Computed values

Calculations on an O atom (bonded to 4 Zn; 3.72 Å from the defect) at an O vacancy holding one H (charge +1; as H on metal; the missing O was bonded to 1 In and 3 Zn; nearest metals Zn at 1.9 Å, In at 1.9 Å, Zn at 2.0 Å, Zn at 3.1 Å and Zn at 3.2 Å) in InGaZnO4 in a low-density amorphous state at 4.75 g/cm³ with r²SCAN (remark: such values missed their lab check; a learned potential made the glass) yield a ¹⁷O NMR quadrupolar coupling parameter C_Q of -2.78 MHz and an asymmetry parameter of the nuclear quadrupole interaction of 0.40.